Computed values

According to PW6B95-D3(BJ)//ωB97X-D3(BJ), the protolytic elimination of HCl from GeCl₃F + HF to form GeCl₂F₂ in the gas phase (remark: the same calculation in ωB97M-V missed its lab check on activation energies) has an enthalpy of the singlet transition state relative to the separated reactants at 298 K of 97.0 kJ/mol. According to CCSD(T)//ωB97X-D3(BJ), the gas-phase protolysis TiCp(OH)2Cl + H2O → TiCp(OH)3 + HCl (remark: the same calculation in ωB97M-V missed its lab check on activation energies; the saddle lies below the separated products; its basis overbinds saddles with such heavy atoms, so the barrier is probably too low) has an enthalpy of the singlet transition state relative to the separated reactants at 298 K of 25.4 kJ/mol. At the PBE0-D3(BJ)//ωB97X-D3(BJ) level, the protolytic elimination of HCl from MoO₂(OH)Cl + H₂O to form MoO₂(OH)₂ in the gas phase (remark: the same calculation in ωB97M-V missed its lab check on activation energies) shows an enthalpy of the singlet transition state relative to the separated reactants at 298 K of 38.1 kJ/mol. At the ωB97M-V//ωB97X-D3(BJ) level, the gas-phase ligand exchange In(C2H5)F2 + Zn(C2H5)2 → In(C2H5)2F + Zn(C2H5)F (remark: not checked against measurements; the saddle lies below the separated products) shows an enthalpy of the singlet transition state relative to the separated reactants at 298 K of -54.0 kJ/mol. According to PBE0-D3(BJ)//ωB97X-D3(BJ), gas-phase ligand exchange between SiH₂I₂ and SiCl(CH₃)₃ to form SiHClI₂ and SiH(CH₃)₃ (remark: not checked against measurements) has an enthalpy of the singlet transition state relative to the separated reactants at 298 K of 158.5 kJ/mol. According to PW6B95-D3(BJ)//ωB97X-D3(BJ), the gas-phase protolysis W((CH3)3CN)2(N(CH3)2)2 + HCOOH → W((CH3)3CN)2(N(CH3)2)(HCOO) + HN(CH3)2 (remark: the same calculation in ωB97M-V missed its lab check on activation energies; a lower saddle may exist) has an enthalpy of the singlet transition state relative to the separated reactants at 298 K of -33.6 kJ/mol. According to r2SCAN-D4//ωB97X-D3(BJ), the gas-phase protolysis Rh(EtCp)(chd) + HCOOH → Rh(HCOO)(chd) + EtCpH (EtCpH: 1-ethylcyclopentadiene, chd: 1,3-cyclohexadiene) (remark: the same calculation in ωB97M-V missed its lab check on activation energies; the saddle lies below the separated products) has an enthalpy of the singlet transition state relative to the separated reactants at 298 K of 84.6 kJ/mol. According to PBE0-D3(BJ)//ωB97X-D3(BJ), the gas-phase insertion Pt(MeCp)(CH3)3 + SiF2 → Pt(SiF2CH3)(MeCp)(CH3)2 (remark: the same calculation in ωB97M-V missed its lab check on activation energies; a far lower saddle may exist) has an enthalpy of the singlet transition state relative to the separated reactants at 298 K of 88.3 kJ/mol.